r2SCAN+rVV10 predicts that monoclinic ZrO₂ (111̄) on a ScNbO₄ (111̄) substrate has an ideal work of separation (W_sep) of 2.06 J m-2, a d_min (film–substrate) of 1.88 Å and an interfacial dipole shift of -0.23 eV.